{"compound": "GeTiTe₃", "system": "2D form", "method": "optB86b-vdW", "remark": "doubtful", "work function Φ [eV]": 4.73}
{"compound": "RuB", "system": "(101̄0) slab, ~12 Å thick, outermost B replaced by Ga", "method": "WC", "work function Φ [eV]": 4.01}
{"compound": "Y₆Ru₅Ag", "system": "(001) slab, ≈7-Å-thick layer, film plane {110} in the underlying cubic frame, outermost Ru exchanged for Os", "method": "HSE06", "work function Φ [eV]": 3.84}
{"compound": "Ca₃Sn (101̄1)", "space_group": "P6₃/m", "system": "film 12.4 angstroms in thickness", "method": "PBEsol", "work function Φ [eV]": 3.27}
{"compound": "Nb₆Cu₇ (101̄1)", "space_group": "R3̄m", "system": "film 8.4 angstroms in thickness", "method": "HSE06", "work function Φ [eV]": 3.81}
{"compound": "AgSnSb (110)", "space_group": "F4̄3m", "system": "film 4.8 angstroms in thickness", "method": "TASK", "work function Φ [eV]": 4.30}
{"compound": "ZrAu₃ (100)", "space_group": "Pmmn", "system": "film 12.0 angstroms in thickness", "method": "r2SCAN", "work function Φ [eV]": 4.63}
{"compound": "AuAgIn", "system": "(001) slab, ~9 Å thick, outermost Au replaced by Sn", "method": "r2SCAN", "remark": "doubtful", "work function Φ [eV]": 4.12}